First-principles data

amorphous 1:2:1 indium-gallium-zinc oxide, O atom (bonded to 2 Ga and 1 Zn; 4.00 Å from the defect) at an O vacancy (charge 0; the missing O was bonded to 3 Ga; nearest metals Ga at 1.6 Å, Ga at 1.8 Å, Ga at 2.4 Å, Zn at 2.7 Å and Ga at 3.5 Å) | HSE06 on r2SCAN geometries (remark: such values missed their lab check; a learned potential made the glass) | quadrupole coupling C_Q of ¹⁷O 4.89 MHz
alpha-quartz SiO2, H interstitial paired with P substituting for Si, charge +1, spin 1/2, about C1 symmetry, nucleus: O with 1 P at 1.55 Å and 1 Si at 1.68 Å, 1.55 Å from the atom with the most spin | HSE06 (remark: this charge is never the stable one) | principal ¹⁷O hyperfine value (smallest in size) -3.12 MHz | principal ¹⁷O hyperfine value (middle in size) -4.10 MHz | principal ¹⁷O hyperfine value (largest in size) -63.9 MHz | core-polarization part of the isotropic ¹⁷O hyperfine coupling 15.9 MHz
layer-ordered wurtzite GaN with Sc on 25% of cation sites, all in every second (0001) cation layer, zero stress, Ga36Sc12N48 supercell, lowest-energy unconstrained polarization switching path found for 48 formula units | HSE06 on r2SCAN+rVV10 geometries (remark: not checked against measurements) | switching barrier 85.7 meV per formula unit
gas-phase reaction Ru(EtCp)(dmpd) → Ru(EtCp) + dmpd, dmpd: 2,4-dimethylpentadienyl | r2SCAN-D4//PBE0-D3(BJ) (remark: not checked against measurements) | reaction enthalpy at 298 K 499.0 kJ/mol